| crystal | symmetry | system | method | remark | migration barrier (in all three dimensions) [eV] |
|---|---|---|---|---|---|
| LaAlO3 | R-3c | Hf migration by the interstitial mechanism, rhombohedral, charge +2, unpaired electrons: 2 | DFT-HSE06 | In HSE06 the form with 0 unpaired electrons is 0.05 eV lower, and its own barrier is 2.66 eV | 2.32 |